DFT results

Si2N2O (amorphous), reaction Si-N + NH3 → Si-NH2 + H-N of one molecule with one Si-N bond, attack on Si bonded to 2 O and 2 N, at one 1.76 Å bond chosen for a low-energy TS, the leaving N linking 3 Si with angles of 116° and 130° to that bond; transition-state theory on r2SCAN+rVV10 (remark: not checked against measurements; a learned potential made the glass; rough, as the saddle's unstable mode wasn't resolved; no tunnelling or back reaction); log10 of the pre-exponential factor in s⁻¹ at 900 °C, including the zero-point contribution: 13.1
amorphous As2Se3, reaction As-As + H2O → As-OH + H-As of one molecule with one As-As bond, at one 2.57 Å bond picked for a low transition state and for a low product, with the attacked As bonded to 2 Se and 1 As, and the leaving As to 2 Se and 1 As at angles of 97° and 98° to the bond; transition-state theory on r2SCAN+rVV10 (remark: not checked against measurements; a learned potential made the glass; a higher saddle may lie on the way; no tunnelling or back reaction); log10 of the pre-exponential factor in s⁻¹ at 900 °C, including the zero-point contribution: 12.2
a-SiCN:H with 39 at.% H (modeled as Si36N22C28H54), reaction Si-H + H2O → Si-OH + H2 of one molecule with one Si-H bond, cleavage of one 1.5 Å bond chosen for a low-lying transition state, between an attacked Si bonded to 1 H, 1 N and 2 C and a leaving H bonded to 1 Si; transition-state theory on r2SCAN+rVV10 (remark: not checked against measurements; the glass is a bond-switching model; no tunnelling or back reaction); log10 of the pre-exponential factor in s⁻¹ at 900 °C, including the zero-point contribution: 11.6
porous methylated silica glass (SiCOH) containing two CH3 groups per three Si (modeled by Si27C18O45H54), reaction Si-O + NH3 → Si-NH2 + H-O of one molecule with one Si-O bond, single typical site: bond length 1.62 Å, Si under attack with 3 O and 1 C neighbors, departing O with 2 Si neighbors and a bond angle of 152°; transition-state theory on r2SCAN+rVV10 (remark: not checked against measurements; the glass is a bond-switching model; no tunnelling or back reaction); log10 of the pre-exponential factor in s⁻¹ at 25 °C, including the zero-point contribution: 11.4; intrinsic rate constant at 400 °C with the molecule in place at the bond (log10 of the value in s⁻¹): -3.5; log10 of the number of reactions per bond per second at 400 °C when equilibrated with the gas at 1 bar: -6.4; log10 of the pre-exponential factor in s⁻¹ at 400 °C, including the zero-point contribution: 10.9; intrinsic rate constant at 900 °C with the molecule in place at the bond (log10 of the value in s⁻¹): 2.4; log10 of the number of reactions per bond per second at 900 °C when equilibrated with the gas at 1 bar: -1.3
amorphous SiO2 of low density, reaction Si-O + HF → Si-F + H-O of one molecule with one Si-O bond, at one 1.62 Å bond picked as typical, with the attacked Si bonded to 4 O, and the leaving O to 2 Si at an angle of 129° to the bond; transition-state theory on r2SCAN+rVV10 (remark: not checked against measurements; the glass is a bond-switching model; no tunnelling or back reaction); log10 of the pre-exponential factor in s⁻¹ at 25 °C, including the zero-point contribution: 12.7; intrinsic rate constant at 400 °C with the molecule in place at the bond (log10 of the value in s⁻¹): 2.2; log10 of the number of reactions per bond per second at 400 °C when equilibrated with the gas at 1 bar: -1.0; log10 of the pre-exponential factor in s⁻¹ at 400 °C, including the zero-point contribution: 12.0; intrinsic rate constant at 900 °C with the molecule in place at the bond (log10 of the value in s⁻¹): 6.1; log10 of the number of reactions per bond per second at 900 °C when equilibrated with the gas at 1 bar: 1.8
borophosphosilicate glass (Si28B6P4O75, B:P:Si = 3:2:14), reaction P-O + H2 → P-H + H-O of one molecule with one P-O bond, single site picked for low TS energy, d(P–O) = 1.56 Å, attacked P coordination 4 O, leaving O coordination 1 P + 1 Si, ∠P–O–Si = 152°; transition-state theory on r2SCAN+rVV10 (remark: not checked against measurements; the glass is a bond-switching model; other bonds change too; the highest of 3 saddles; the H passes by way of another atom; rough, as the saddle's unstable mode wasn't resolved; a higher saddle may lie on the way; no tunnelling or back reaction); log10 of the pre-exponential factor in s⁻¹ at 900 °C, including the zero-point contribution: 12.0
hydrogenated amorphous silicon-carbon alloy (a-SiC:H) with 42 at.% H (model composition Si40C44H60), reaction Si-H + HF → Si-F + H2 of one molecule with one Si-H bond, a single 1.49 Å bond taken as typical, Si under attack has 2 Si–H and 2 Si–C bonds, leaving H is bonded to 1 Si; transition-state theory on r2SCAN+rVV10 (remark: not checked against measurements; the glass is a bond-switching model; no tunnelling or back reaction); log10 of the pre-exponential factor in s⁻¹ at 25 °C, including the zero-point contribution: 13.7; intrinsic rate constant at 400 °C with the molecule in place at the bond (log10 of the value in s⁻¹): 0.3; log10 of the number of reactions per bond per second at 400 °C when equilibrated with the gas at 1 bar: -3.6; log10 of the pre-exponential factor in s⁻¹ at 400 °C, including the zero-point contribution: 13.1; intrinsic rate constant at 900 °C with the molecule in place at the bond (log10 of the value in s⁻¹): 5.5; log10 of the number of reactions per bond per second at 900 °C when equilibrated with the gas at 1 bar: 0.5
La2Si2O7 (amorphous), reaction Si-O + H2O → Si-OH + H-O of one molecule with one Si-O bond, for one 1.61 Å Si–O bond chosen for a low-energy transition state, attacked Si bonded to 4 O, leaving O bonded to 1 Si and 2 La at 115° and 144° to that bond; transition-state theory on r2SCAN+rVV10 (remark: not checked against measurements; a learned potential made the glass; other bonds change too; the highest of 2 saddles; includes the molecule's move from another atom, where it may react more easily; the attacked bond doesn't fully break; no tunnelling or back reaction); log10 of the pre-exponential factor in s⁻¹ at 25 °C, including the zero-point contribution: 13.3; log10 of the pre-exponential factor in s⁻¹ at 400 °C, including the zero-point contribution: 13.2; log10 of the pre-exponential factor in s⁻¹ at 900 °C, including the zero-point contribution: 13.3
fluorosilicate glass (SiOF) with 7% F (modelled as Si36F8O68), reaction Si-O + NH3 → Si-NH2 + H-O of one molecule with one Si-O bond, at one 1.62 Å bond picked as typical, with the attacked Si bonded to 4 O, and the leaving O to 2 Si at an angle of 141° to the bond; transition-state theory on r2SCAN+rVV10 (remark: not checked against measurements; the glass is a bond-switching model; no tunnelling or back reaction); log10 of the pre-exponential factor in s⁻¹ at 25 °C, including the zero-point contribution: 10.8; intrinsic rate constant at 400 °C with the molecule in place at the bond (log10 of the value in s⁻¹): -3.7; log10 of the number of reactions per bond per second at 400 °C when equilibrated with the gas at 1 bar: -6.7; log10 of the pre-exponential factor in s⁻¹ at 400 °C, including the zero-point contribution: 10.6; intrinsic rate constant at 900 °C with the molecule in place at the bond (log10 of the value in s⁻¹): 2.3; log10 of the number of reactions per bond per second at 900 °C when equilibrated with the gas at 1 bar: -1.7
amorphous SiOCN (hydrogen content 11 at.%, cell composition Si40O40N18C10H14), reaction Si-N + H2 → Si-H + H-N of one molecule with one Si-N bond, one representative 1.71 Å bond, attacked Si coordinated by 1 O and 3 N, leaving N by 3 Si at 117° and 135° to that bond; transition-state theory on r2SCAN+rVV10 (remark: not checked against measurements; the glass is a bond-switching model; the attacked bond doesn't fully break; a higher saddle may lie on the way; no tunnelling or back reaction); log10 of the pre-exponential factor in s⁻¹ at 900 °C, including the zero-point contribution: 12.5
amorphous Si-O-C network in which 9% of the atoms are C and none are H (model stoichiometry Si42C10O64), reaction Si-O + H2 → Si-H + H-O of one molecule with one Si-O bond, a single typical 1.61 Å bond between the attacked Si (bound to 4 O) and the leaving O (bound to 2 Si, bond angle 121°); transition-state theory on r2SCAN+rVV10 (remark: not checked against measurements; the glass is a bond-switching model; the attacked bond doesn't fully break; no tunnelling or back reaction); log10 of the pre-exponential factor in s⁻¹ at 900 °C, including the zero-point contribution: 9.2
GeS2 (amorphous), reaction S-S + HF → S-F + H-S of one molecule with one S-S bond, at one 2.02 Å bond picked for a low product and as typical, with the attacked S bonded to 1 S and 1 Ge, and the leaving S to 1 S and 1 Ge at an angle of 105° to the bond; transition-state theory on r2SCAN+rVV10 (remark: not checked against measurements; a learned potential made the glass; no tunnelling or back reaction); log10 of the pre-exponential factor in s⁻¹ at 900 °C, including the zero-point contribution: 12.3
a-SiCN:H with 21 at.% H (modeled as Si46N32C26H28), reaction Si-C + HF → Si-F + H-C of one molecule with one Si-C bond, at one bond of length 2.03 Å chosen for a low saddle-point energy, nearest neighbours 2 N and 2 C for the attacked Si and 4 Si for the leaving C (at 112°, 121° and 131° relative to the bond); transition-state theory on r2SCAN+rVV10 (remark: not checked against measurements; the glass is a bond-switching model; no tunnelling or back reaction); log10 of the pre-exponential factor in s⁻¹ at 25 °C, including the zero-point contribution: 14.3; log10 of the pre-exponential factor in s⁻¹ at 400 °C, including the zero-point contribution: 13.3; log10 of the pre-exponential factor in s⁻¹ at 900 °C, including the zero-point contribution: 13.0
amorphous SiO2 (OH/Si = 1/6, modeled as Si36O75H6), reaction Si-O + HCl → Si-Cl + H-O of one molecule with one Si-O bond, a single typical 1.59 Å bond between the attacked Si (bound to 4 O) and the leaving O (bound to 2 Si, bond angle 172°); transition-state theory on r2SCAN+rVV10 (remark: not checked against measurements; the glass is a bond-switching model; the attacked bond doesn't fully break; no tunnelling or back reaction); log10 of the pre-exponential factor in s⁻¹ at 900 °C, including the zero-point contribution: 12.0
Si-rich hydrogenated amorphous silicon nitride (a-SiN:H, 13 at.% H, Si52N56H16 supercell), reaction Si-Si + HF → Si-F + H-Si of one molecule with one Si-Si bond, at one 2.6 Å bond selected for low transition-state energy, attacked Si coordinated by 2 N and 2 Si, leaving Si by 1 N and 3 Si, its other bonds at 109°, 112° and 126° to the breaking bond; transition-state theory on r2SCAN+rVV10 (remark: not checked against measurements; the glass is a bond-switching model; no tunnelling or back reaction); log10 of the pre-exponential factor in s⁻¹ at 25 °C, including the zero-point contribution: 14.1; intrinsic rate constant at 400 °C with the molecule in place at the bond (log10 of the value in s⁻¹): 6.0; log10 of the number of reactions per bond per second at 400 °C when equilibrated with the gas at 1 bar: 4.4; log10 of the pre-exponential factor in s⁻¹ at 400 °C, including the zero-point contribution: 13.0; intrinsic rate constant at 900 °C with the molecule in place at the bond (log10 of the value in s⁻¹): 8.7; log10 of the number of reactions per bond per second at 900 °C when equilibrated with the gas at 1 bar: 5.1
GeO2 (amorphous), reaction Ge-O + HF → Ge-F + H-O of one molecule with one Ge-O bond, at one 1.76 Å bond picked as typical, with the attacked Ge bonded to O at 1.75, O at 1.76, O at 1.77 and O at 1.77 Å, and the leaving O to 2 Ge at an angle of 126° to the bond; transition-state theory on r2SCAN+rVV10 (remark: not checked against measurements; a learned potential made the glass; the attacked bond doesn't fully break; no tunnelling or back reaction); log10 of the pre-exponential factor in s⁻¹ at 25 °C, including the zero-point contribution: 13.6; intrinsic rate constant at 400 °C with the molecule in place at the bond (log10 of the value in s⁻¹): 5.4; log10 of the number of reactions per bond per second at 400 °C when equilibrated with the gas at 1 bar: 2.5; log10 of the pre-exponential factor in s⁻¹ at 400 °C, including the zero-point contribution: 13.0; intrinsic rate constant at 900 °C with the molecule in place at the bond (log10 of the value in s⁻¹): 8.4; log10 of the number of reactions per bond per second at 900 °C when equilibrated with the gas at 1 bar: 3.8